Calculated properties

Compound; System; Functional; Remark; Equilibrium charge state for any Fermi level position in the Si gap [e]
threefold-coordinated Si site (two Si neighbors, one O neighbor) with Cl added to its dangling bond near the HfSiO₄/Si(001) boundary; 0.6 Å deep in Si, interface 2, bottom Si(001)/HfSiO₄ interface; DFT-HSE06; "one site in one model; shallow levels aren't counted; a lower structure may be missing"; 0.00
interstitial O near the interface of SiO2 on Si(110); 9.3 Å into the Si from interface 1, bonded to 2 Si at charge 0; DFT-HSE06; "one site in one model; shallow levels aren't counted"; 0.00
near-interfacial B_Si defect with H incorporated in Si₄O₅N₂-on-Si(001); d_int = 7.7 Å (in Si, from interface #1); TASK; "one site in one model; shallow levels aren't counted"; 0.00
Si vacancy with added 2 H near the interface of HfO₂ on Si(001); depth 3.1 Å in the Si, upper (001) face against HfO₂, interface 1; DFT-r2SCAN; "one site in one model; shallow levels aren't counted"; 0.00